BaSrAgBi (F-43m), +1.5% biaxial strain in the (111) plane by HISS -> calculated direct gap Eg,dir 0.578 eV, elastic strain energy 2.766 meV atom⁻¹, average in-plane stress (σxx + σyy)/2 (tensile > 0) 0.821 GPa
Cs2Al2As2S (C2/m) by hybrid DFT (HSE06) -> calculated direct gap Eg,dir 2.425 eV
Ag2CdGeTe2Se2 (C2), under biaxial strain of +0.75% in the (100) plane by GW (G0W0 from r2SCAN) -> calculated direct gap Eg,dir 0.589 eV
SrMgPCl (P3m1) by hybrid DFT (HSE06) -> calculated direct gap Eg,dir 3.112 eV
Cd6S2Te3Se (P1) by hybrid DFT (HSE06) -> calculated direct gap Eg,dir 1.450 eV, reciprocal of the direction-averaged inverse hole effective mass 0.303 mₑ
Cu2InAlS4 (I-42m), on the lattice of Cu2GaAlS4 by GW (G0W0 from r2SCAN) -> calculated direct gap Eg,dir 1.605 eV
Al4Sn2TeS (I-4) by hybrid DFT (HSE06) -> calculated direct gap Eg,dir 1.419 eV
ordered Cs0.25K0.25Rb0.5LiTe (I4mm), under biaxial strain of +0.75% in the (001) plane by hybrid DFT (HSE06) -> calculated direct gap Eg,dir 3.116 eV